DFT results

transition state of the gas-phase ligand exchange Sb(N(CH3)2)3 + BH3 → SbH(N(CH3)2)2 + BH2N(CH3)2, singlet reaction channel by ωB97X-D3(BJ) => forming B–N bond length 1.50 angstrom, Mayer bond order (MBO) of the B–N bond being formed 0.92